DFT results

When Pb2VO4 (#139) is calculated with TPSS, the net moment is 0.14 μB/atom.

We ran HSE06+D3 on BCl (#137) and found that its calculated band gap is 4.31 eV.

When NaCdPSe4 (I-4) (on the lattice of NaCdPS4) is calculated with DSH, the calculated band gap is 3.41 eV.

When barium zincate (#63) (+2% biaxial strain in (010), no Poisson relaxation) is calculated with PBEsol+D3(BJ), the energy relative to the unstrained cell is 8.692 meV/atom and the mean in-plane stress, positive in tension is 4.382 GPa.

We ran LAK on SnSi3 (Cmcm) (-2% biaxial strain in the (001) plane) and found that its calculated band gap is 0.00 eV.

We ran RPA@r²SCAN on WMoIrPt (Pmmm) and found that its energy of formation is -0.29 eV/atom.

When K3ScCl6 (#148) (+1.6% strain applied along the [0001] axis) is calculated with DFT-PBEsol, the calculated band gap is 4.24 eV.

We ran vdW-DF2 on calcium nitride hydride (#164) and found that its energy of formation is -1.10 eV/atom.

We ran r²SCANh+SOC on In2SnI4 (#12) (under 1 GPa pressure) and found that its volume is 38.1 Å³/atom.

We ran PET-OMAD-S (machine-learned potential) on Sc5GaN6 (#10) and found that its shear modulus (Hill average) is 139.6 GPa, its Young's modulus (Hill average) is 337.8 GPa, its Poisson's ratio (Hill average) is 0.210, its longitudinal speed of sound in a polycrystal is 8.880 km/s, its transverse speed of sound in a polycrystal is 5.383 km/s and its elastic Debye temperature is 799.5 K.

When Li3BrICl (#9) is calculated with DFT-PBEsol, the mean electron mass is 0.40 m_e.

We ran r²SCAN+D3(BJ) on Pt3Se4Te2 (#156) and found that its volume is 21.9 Å³/atom.

We ran DFT-HSE06 on Sc2AgAl (#123) (lattice parameters set to Sc2CuAl values) and found that its lowest optical phonon at the zone centre (negative if imaginary) is 132.7 cm⁻¹.

We ran r²SCAN-L on KTiF2Cl2 (#123) and found that its volume is 20.9 Å³/atom.

We ran DFT-HSE06 on Cu2HgSnSSe3 (#8) and found that its energy of formation is -0.40 eV/atom.

When V6RuMo (#123) is calculated with DFT-PBEsol, the elastic constant C33 is 380.8 GPa, the elastic constant C44 is 54.58 GPa, the Poisson's ratio (Hill average) is 0.357, the longitudinal speed of sound in a polycrystal is 6.436 km/s, the transverse speed of sound in a polycrystal is 3.036 km/s and the elastic Debye temperature is 430.7 K.

When barium carbide (#12) (lattice parameters set to CaC2 values) is calculated with DFT-r2SCAN, the mean distance to the nearest neighbour is 1.672 Å.

When Ti4W3Al (#47) is calculated with MACE-MPA-0 (machine-learned potential), the energy of formation is -0.09 eV/atom.

We ran DFT-PBEsol on Y2In2AlN5 (#166) and found that its elastic constant C13 is 97.74 GPa, its elastic constant C33 is 347.3 GPa, its elastic constant C44 is 88.66 GPa, its Poisson's ratio (Hill average) is 0.289, its longitudinal speed of sound in a polycrystal is 6.698 km/s and its transverse speed of sound in a polycrystal is 3.648 km/s.

When BaO2 (Immm) is calculated with HISS, the lowest optical phonon at the zone centre (negative if imaginary) is 138.5 cm⁻¹.

We ran rev-vdW-DF2 on Rb2SrCd2S4 (#12) (remark: doubtful: it includes the strain energy of another functional's geometry) and found that its energy of formation is -1.27 eV/atom.

When yttrium indium oxide (#8) is calculated with DFT-PBEsol, the mean electron mass is 0.32 m_e.

When L10 CoPt (+2% strain along the [001] axis, no transverse cell relaxation) is calculated with DFT-PBEsol (remark: without LO-TO splitting), the top optical phonon is 209 cm-1.

We ran MACE-MPA-0+D3(BJ) (machine-learned potential) on GaAlSeS (#156) and found that its volume is 23.2 Å³/atom.